Calculated properties

## scheelite-type CaMoO4, +1% equibiaxial strain in (110)
DFT (r2SCAN) results
lowest optical phonon at the zone centre (negative if imaginary): 111.4 cm⁻¹

## LaZr2Ir2 in I4/mmm
DFT (r2SCAN) results
lowest optical phonon at the zone centre (negative if imaginary): 72.86 cm⁻¹

## Zr2GeC in R3m
DFT (r2SCAN) results
lowest optical phonon at the zone centre (negative if imaginary): 99.87 cm⁻¹

## Cd3Zn3S2Se4 in P3m1, +1.6% [1-100] uniaxial strain
PET-OMat-S (machine-learned potential) results
lowest optical phonon at the zone centre (negative if imaginary): 25.70 cm⁻¹